Simulation summary

## Hg2 S3 Zn1 (Cmc2_1), (100)-oriented surface, thickness t = 6.0 Å
HSE06 hybrid DFT results
surface energy γ: 0.23 J m-2

## Mg2VIn3S8 (R-3m)
TM results
density of electronic states g(E) within roughly 0.4 eV on either side of the Fermi level: 0.144 states/eV per atom
spin polarization near EF: 99.05 %
maximum atom-resolved spin moment: 1.778 μ_B

## Ge2 Hf1 O8 Ti1 (P2), neutral Ge vacancy (site 2 of 2), 24-atom supercell
SCAN+rVV10 results
net spin magnetic moment per cell: 4 μ_B
maximum atom-resolved spin moment: 0.721 μ_B

## La2 P1 Pd6, slab model of the (0001) surface, slab thickness of about 11 Å, surface indexed in the ordered cell
HSE06 hybrid DFT results
remark: doubtful: this k-mesh is coarse for a metal
vacuum work function: 4.17 eV

## Hf1 Se6 Sn1 Ta1 (R3)
DFT-LDA results
remark: doubtful: it includes the strain energy of another functional's geometry
mixing enthalpy with respect to R-3 Hf2TaSe6 and R-3 Sn2TaSe6: 16.51 meV per atom

## Cd1 Se2 Te2 Zn3 (Pmm2), Cl incorporated on the Se sublattice (next to 4 Zn), substitution level 1/8
DFT (PBEsol) results
substitutional energy: 0.98 eV

## fcc cobalt metal, Hf on a lattice site, 6.25% Hf doping
PBEsol+DMFT results
long-time d-shell moment in the paramagnet (maximum over sites): 0.939 μ_B
max. instantaneous d moment: 1.661 μ_B

## Cu4 O4 S3 Se1 Y4 (I4mm)
HSE06 hybrid DFT results
E_f: -2.20 eV per atom

## Cu4 Nb4 Si4 Ta1 (I4/m), neutral Cu vacancy, 26-atom supercell
r2SCAN meta-GGA results
mean outward NN displacement Δr around the defect: -0.029 Å
maximum host-atom displacement: 0.136 Å

## TiTa2V3C3 (P3m1), W substituting for V (site 1 of 3), 1 in 12
r2SCAN meta-GGA results
substitutional energy: 0.36 eV

## Cu1 Fr5 O2 Po1 (P4/mmm), Cl incorporated on the Po sublattice, substitution level 1/4
HSE06 hybrid DFT results
remark: doubtful: it includes the strain energy of another functional's geometry
substitutional energy: -0.40 eV

## Ga2 Hf1 N2 V3 (P3m1), neutral vanadium antisite on the Hf site, 32-atom supercell
DFT-LDA results
density of electronic states g(E) within roughly 0.4 eV on either side of the Fermi level: 0.715 states/eV per atom